Computed values

C24H30Cd2N2O10 (P-1) / r²SCAN+rVV10 / N 2p orbital occupancy per atom: 3.9 / occupied N 2p band centre relative to the VBM: -4.82 eV / H 1s orbital occupancy per atom: 0.6 / occupied H 1s band centre relative to the VBM: -5.38 eV / Cd 4d orbital occupancy per atom: 10 / occupied Cd 4d band centre relative to the VBM: -6.52 eV
monoclinic Hf3Zr4Co2 (C2/m) / r2SCAN meta-GGA / Hf 5d orbital occupancy per atom: 3.1 / barycentre of the filled part of the Hf 5d band referenced to the Fermi energy: -1.90 eV / Zr 4d orbital occupancy per atom: 3.1 / barycentre of the filled part of the Zr 4d band referenced to the Fermi energy: -1.49 eV / Co 3d orbital occupancy per atom: 7.9 / barycentre of the filled part of the Co 3d band referenced to the Fermi energy: -2.15 eV
tetragonal NiAgZn6 (P4/mmm) / r2SCAN meta-GGA / Ni 3d orbital occupancy per atom: 9.1 / barycentre of the filled part of the Ni 3d band referenced to the Fermi energy: -1.84 eV / Ag 4d orbital occupancy per atom: 9.8 / barycentre of the filled part of the Ag 4d band referenced to the Fermi energy: -5.75 eV / Zn 3d orbital occupancy per atom: 10 / barycentre of the filled part of the Zn 3d band referenced to the Fermi energy: -7.89 eV
beta-AgVO3 (Cm) / r2SCAN meta-GGA / Ag 4d orbital occupancy per atom: 9.8 / occupied Ag 4d band centre relative to the VBM: -1.77 eV / V 3d orbital occupancy per atom: 2.9 / occupied V 3d band centre relative to the VBM: -4.19 eV / O 2p orbital occupancy per atom: 4.8 / occupied O 2p band centre relative to the VBM: -3.58 eV
triclinic C15H9NO4 (P-1) / r²SCAN+rVV10 / C 2p orbital occupancy per atom: 2.7 / occupied C 2p band centre relative to the VBM: -5.02 eV / H 1s orbital occupancy per atom: 0.7 / occupied H 1s band centre relative to the VBM: -5.94 eV / O 2p orbital occupancy per atom: 4.4 / occupied O 2p band centre relative to the VBM: -4.13 eV
rhombohedral Nb3O (R-3c) / r2SCAN meta-GGA / Nb 4d orbital occupancy per atom: 4.0 / barycentre of the filled part of the Nb 4d band referenced to the Fermi energy: -2.25 eV / O 2p orbital occupancy per atom: 4.8 / barycentre of the filled part of the O 2p band referenced to the Fermi energy: -8.36 eV
AgCrTiS4 (I212121) / r2SCAN meta-GGA / Ag 4d orbital occupancy per atom: 9.7 / occupied Ag 4d band centre relative to the VBM: -3.80 eV / Cr 3d orbital occupancy per atom: 4.7 / occupied Cr 3d band centre relative to the VBM: -2.48 eV / Ti 3d orbital occupancy per atom: 2.5 / occupied Ti 3d band centre relative to the VBM: -3.37 eV
orthorhombic Ge2ON2 (Imm2) / r2SCAN meta-GGA / N 2p orbital occupancy per atom: 4.4 / occupied N 2p band centre relative to the VBM: -2.89 eV
cubic MgZrPtAg (F-43m) / r2SCAN meta-GGA / Zr 4d orbital occupancy per atom: 3.2 / barycentre of the filled part of the Zr 4d band referenced to the Fermi energy: -2.47 eV / Pt 5d orbital occupancy per atom: 9.1 / barycentre of the filled part of the Pt 5d band referenced to the Fermi energy: -3.55 eV / Ag 4d orbital occupancy per atom: 9.8 / barycentre of the filled part of the Ag 4d band referenced to the Fermi energy: -5.56 eV
HfTiAl (P63/mmc) / r2SCAN meta-GGA / Hf 5d orbital occupancy per atom: 3.2 / barycentre of the filled part of the Hf 5d band referenced to the Fermi energy: -1.68 eV / Ti 3d orbital occupancy per atom: 2.9 / barycentre of the filled part of the Ti 3d band referenced to the Fermi energy: -1.23 eV / Al 3p orbital occupancy per atom: 2.5 / barycentre of the filled part of the Al 3p band referenced to the Fermi energy: -2.28 eV
tetragonal SrCuGaGe2 (I-4m2) / r2SCAN meta-GGA / Ge 4s orbital occupancy per atom: 1.4 / barycentre of the filled part of the Ge 4s band referenced to the Fermi energy: -9.25 eV / Ge 4p orbital occupancy per atom: 3.3 / barycentre of the filled part of the Ge 4p band referenced to the Fermi energy: -3.49 eV
monoclinic difluorobenzene (P21/c) / r²SCAN+rVV10 / C 2p orbital occupancy per atom: 2.7 / occupied C 2p band centre relative to the VBM: -4.44 eV / H 1s orbital occupancy per atom: 0.7 / occupied H 1s band centre relative to the VBM: -5.33 eV / F 2p orbital occupancy per atom: 5.3 / occupied F 2p band centre relative to the VBM: -5.64 eV
orthorhombic Cs2Au2VTe4 (C222) / r²SCAN+rVV10 / Cs 5p orbital occupancy per atom: 6.0 / barycentre of the filled part of the Cs 5p band referenced to the Fermi energy: -9.29 eV / Au 5d orbital occupancy per atom: 9.8 / barycentre of the filled part of the Au 5d band referenced to the Fermi energy: -4.30 eV / V 3d orbital occupancy per atom: 3.8 / barycentre of the filled part of the V 3d band referenced to the Fermi energy: -1.80 eV
hexagonal ScTi2B6 (P6/mmm) / r2SCAN meta-GGA / Sc 3d orbital occupancy per atom: 2.0 / barycentre of the filled part of the Sc 3d band referenced to the Fermi energy: -3.02 eV / Ti 3d orbital occupancy per atom: 2.8 / barycentre of the filled part of the Ti 3d band referenced to the Fermi energy: -2.53 eV / B 2p orbital occupancy per atom: 2.6 / barycentre of the filled part of the B 2p band referenced to the Fermi energy: -4.34 eV
cubic ZrCoIrZn (F-43m) / r2SCAN meta-GGA / Zn 3d orbital occupancy per atom: 10 / barycentre of the filled part of the Zn 3d band referenced to the Fermi energy: -6.93 eV
orthorhombic KCaP3O9 (Pnma) / r2SCAN meta-GGA / K 3p orbital occupancy per atom: 6.0 / occupied K 3p band centre relative to the VBM: -10.91 eV / P 3p orbital occupancy per atom: 1.1 / occupied P 3p band centre relative to the VBM: -5.15 eV / O 2p orbital occupancy per atom: 5.0 / occupied O 2p band centre relative to the VBM: -2.44 eV
cubic Ir2FeGa (Fm-3m) / r2SCAN meta-GGA / Ir 5d orbital occupancy per atom: 8.1 / barycentre of the filled part of the Ir 5d band referenced to the Fermi energy: -3.81 eV / Fe 3d orbital occupancy per atom: 6.4 / barycentre of the filled part of the Fe 3d band referenced to the Fermi energy: -4.46 eV / Ga 4s orbital occupancy per atom: 1.2 / barycentre of the filled part of the Ga 4s band referenced to the Fermi energy: -8.69 eV
tetragonal La14ScMg (P4/mmm) / r2SCAN meta-GGA / La 5d orbital occupancy per atom: 2.4 / barycentre of the filled part of the La 5d band referenced to the Fermi energy: -0.87 eV / La 4f orbital occupancy per atom: 0.1 / barycentre of the filled part of the La 4f band referenced to the Fermi energy: -0.54 eV / Sc 3d orbital occupancy per atom: 1.5 / barycentre of the filled part of the Sc 3d band referenced to the Fermi energy: -0.63 eV
monoclinic RbCoIrCl6 (C2) / r²SCAN+U+rVV10 / Rb 4p orbital occupancy per atom: 6.0 / occupied Rb 4p band centre relative to the VBM: -10.05 eV / Co 3d orbital occupancy per atom: 7.2 / occupied Co 3d band centre relative to the VBM: -3.76 eV / Ir 5d orbital occupancy per atom: 7.4 / occupied Ir 5d band centre relative to the VBM: -2.14 eV
orthorhombic Dy3Ag4Sn4 (Immm) / r2SCAN meta-GGA / Sn 5p orbital occupancy per atom: 3.2 / barycentre of the filled part of the Sn 5p band referenced to the Fermi energy: -2.72 eV
triclinic C11H9AuCl3N (P-1) / r²SCAN+rVV10 / C 2p orbital occupancy per atom: 2.8 / occupied C 2p band centre relative to the VBM: -4.43 eV / Cl 3p orbital occupancy per atom: 5.4 / occupied Cl 3p band centre relative to the VBM: -1.83 eV
orthorhombic K2Fe(SO4)F3 (Pbcn) / r²SCAN+U / O 2p orbital occupancy per atom: 4.9 / occupied O 2p band centre relative to the VBM: -2.64 eV / F 2p orbital occupancy per atom: 5.7 / occupied F 2p band centre relative to the VBM: -2.73 eV
K2SnSi3O9 (P63/m) / r2SCAN meta-GGA / Si 3p orbital occupancy per atom: 0.9 / occupied Si 3p band centre relative to the VBM: -4.26 eV / O 2p orbital occupancy per atom: 5.2 / occupied O 2p band centre relative to the VBM: -2.48 eV
tetragonal Fe3CuAl4 (P4/mmm) / r2SCAN meta-GGA / Fe 3d orbital occupancy per atom: 7.0 / barycentre of the filled part of the Fe 3d band referenced to the Fermi energy: -2.32 eV / Cu 3d orbital occupancy per atom: 9.7 / barycentre of the filled part of the Cu 3d band referenced to the Fermi energy: -4.22 eV / Al 3p orbital occupancy per atom: 2.4 / barycentre of the filled part of the Al 3p band referenced to the Fermi energy: -4.33 eV